Q: What does PBEsol give for random substitution of tantalum by niobium in Ta (Im-3m, cubic) (c = 12.0/100 per lattice site)?
A: The root-mean-square displacement of the atoms from their lattice sites is 0.02 Å and the largest principal strain against the perfect crystal at equal volume (in any cell, uncertain by up to 2 points) is 0.4 %.

Task: estimate the PBEsol result for random substitution of titanium by zirconium in TiSi2 (Fddd, orthorhombic) (11.9 defects per 100 lattice sites, i.e. 36% of the Ti sublattice).
Answer: root-mean-square displacement of the atoms from their lattice sites 0.06 Å and largest principal strain against the perfect crystal at equal volume (in any cell, uncertain by up to 2 points) 0.3 %

Q: What does PBEsol give for randomly placed Nb atoms on Ru sites in Ru (P63/mmc) (6.2 per 100 lattice sites)?
A: The root-mean-square displacement of the atoms from their lattice sites is 0.04 Å and the largest principal strain against the perfect crystal at equal volume (in any cell, uncertain by up to 2 points) is 0.2 %.